Computed values

CaMgSb (I4/mmm), Hf substituting for Ca, 1 in 18 / TASK / DOS within ~0.4 eV of EF: 0.151 states/eV per atom
BaNb2O6 (C2/m), (110) surface, 10.8 Å film / HISS / electron affinity χ: 2.1 eV
TaMnPt₂(100) surface (I4/mmm), 7.7 Å film / HSE03 / electron work function: 4.6 eV
Mn₂Ga₅, (100)-oriented film, about 9 Å thick / PBEsol / DOS within ~0.2 eV of EF: 0.476 states/eV per atom / electron spin polarization in an energy window around EF: -29.21 % / largest local magnetic moment (spin contribution): 2.850 Bohr magnetons
Ta₃NbV(100) surface (C2/m), 6.6 Å film / r2SCAN / DOS within ~0.2 eV of EF: 1.399 states/eV per atom
MgCd₃Sn₂O₆ (Pm) / rVV10 (remark: doubtful: it relaxed to a cell whose proportions differ from the given one's by over 8%) / calculated ε(lowest unoccupied) − ε(highest occupied): 0.154 eV
La₂AgGa₁₀ (C2/m) / r2SCAN / DOS within ~0.4 eV of EF: 0.276 states/eV per atom
L12 MnNi3 (Pm-3m), Lu substituting for Mn, 1 in 8 / PBEsol / DOS within ~0.4 eV of EF: 1.119 states/eV per atom / electron spin polarization in an energy window around EF: 14.21 % / cell spin magnetic moment: 32.29 Bohr magnetons / largest local magnetic moment (spin contribution): 3.124 Bohr magnetons